Simulation summary

- CrGeTe2 [Pnnm]: DFT (PBE) (remark: doubtful: it includes the strain energy of another functional's geometry) formation energy per atom 0.02 eV/atom
- Si4H, sheet, with Cl for the outermost H: SCAN ionisation energy 6.03 eV
- LiCrPBr [P3m1], (11-20) surface, 7.0 Å film: DFT (PBE) (remark: doubtful: it includes the strain energy of another functional's geometry) surface energy per unit area 0.49 J/m2
- Pd-Pt-Sn compound PdPtSn8 [No. 21], (100) surface plane, 12.9 Å thick film: DFT (PBEsol) average nearest-neighbor distance 2.701 Å, vertical distance between the film's topmost and bottommost nuclei 12.04 Å, smallest interatomic separation 2.637 Å